| compound | symmetry | system | theory | remark | activation energy of diffusion at a fixed vacancy concentration [eV] |
|---|---|---|---|---|---|
| molybdenum silicide (MoSi₂) | I4/mmm | vacancy-mediated Re diffusion, on Mo's site, paired with a vacancy of Mo | r²SCAN | this method missed its lab check; may not be converged with the cell's size; a structure wasn't relaxed in its final electronic state; an upper bound | 6.37 |